Simulation summary

V_O–N complex near the o-Hf0.5Zr0.5O2(100)/a-Al2O3 interface, depth in a-Al2O3 = 0.0 Å, relative to interface 1 by HISS (remark: one site in one model; shallow levels aren't counted; includes a wider rearrangement of the stack; a more oxidized form may be more stable; its depth differs with its charge) -> stable charge with the Fermi level at the VBM of orthorhombic Hf0.5Zr0.5O2 5 e, stable charge with the Fermi level at the CBM of orthorhombic Hf0.5Zr0.5O2 -1 e
oxygen interstitial near the interface between orthorhombic Hf0.5Zr0.5O2(100) and amorphous SiO2, 3.0 Å into the orthorhombic Hf0.5Zr0.5O2 from interface 2, bonded to 1 Hf + 2 Zr at charge +1, bonded to 1 Hf + 2 Zr at charge -2 by TASK (remark: one site in one model; shallow levels aren't counted; includes a wider rearrangement of the stack; the defect moves or rebonds away from this site; its depth differs with its charge) -> stable charge with the Fermi level at the VBM of orthorhombic Hf0.5Zr0.5O2 1 e, stable charge with the Fermi level at the CBM of orthorhombic Hf0.5Zr0.5O2 -2 e